Q: What does DFT (PBEsol) give for a (100) slab of tetragonal Ti₂Ni₂Sn (space group P4₂/mnm, tetragonal) (13.5 Å film)?
A: The γ_surf is 2.14 J m⁻².

Q: What does BEEF-vdW give for Au substituting for Cu (site 1 of 2) in Cu3AsS4 (space group I-42m) (1 in 12) (remark: doubtful: it includes the strain energy of another functional's geometry)?
A: The energy of substitution is 0.99 eV.